DFT results

monoclinic NbSbO5 (P21/c, No. 14) was studied in DFT-HSE06, where its volume per atom equals 11.8 A^3/atom.
orthorhombic dicalcium plumbide (Pnma, No. 62) (temperature: 600, carriers: electrons, doping: 19) was studied in AMSET, without screening, in r2SCAN with spin-orbit coupling, where its AMSET electron drift mobility at T = 600 K equals 45 cm² V⁻¹ s⁻¹ and its Seebeck coefficient calculated with AMSET at 600 K and an electron concentration of 10¹⁹ cm⁻³ equals -262 uV/K.
Within DFT-r2SCAN, the (511) surface of Pd2AgAu2 (Cmmm) is found to have a work function φ of 5.07 eV.
hexagonal Hf2TiInB4 (P-6m2, No. 187) was studied in DFT-PBEsol, where its D_calc equals 9.66 g cm⁻³, its ΔE vs. competing phases equals 28 meV per atom and its total DOS at the Fermi energy equals 0.26 per eV per atom.
Within r2SCAN+U, monoclinic Ca2VO4 (P21/c, No. 14) is found to have a compression modulus of 101 GPa.
HgGeS (Cmc21) was studied in DFT-HSE06, where its theoretical Eg^dir equals 0.49 eV.
Within PBEsol with the coupling to phonons, trigonal MgAl4Ti5N10 (P3m1, No. 156) is found to have a γ of 22.28 mJ/(mol K²).
Within DFT-r2SCAN, hexagonal RaNbO3 (P63/mmc, No. 194) is found to have a minimum principal-axis plasma energy ħω_p,min of 2.12 eV, an ωp,mid/ωp,max (principal values) of 0.68, a solar absorptance of a flat surface of 74 %, a daylight transmittance at a film thickness of 10 nm of 89 %, a negative of the ratio of the real to the imaginary part of the permittivity at 633 nm of 0.00 and an optical reflectance for 633 nm light of 10 %.
Within r2SCAN+rVV10, monoclinic RuN3F2 (C2/m, No. 12) (remark: with a line 74% as strong at 161 cm⁻¹) is found to have a position of the strongest Raman peak between 120 and 400 cm⁻¹ of 124 cm^-1.
rhombohedral Mg2HfTiN4 (R-3m, No. 166) was studied in DFT-PBEsol, where its volume per atom equals 10.4 A^3/atom.
tetragonal Mn3As (I-4, No. 82) (double counting: fixed, bands: r2scan, kelvin: 600) was studied in r2SCAN+DMFT at 600 K with a fixed double counting, paramagnetic, with an assumed rate for phonons, where its DMFT resistivity at 600 K equals 238 μΩ cm and its thermopower S (DMFT, PM phase, 600 K) equals -7 uV/K.
rhombohedral NaHoTe2 (R-3m, No. 166) was studied in r2SCAN+rVV10, where its E_f equals -1.56 eV/atom.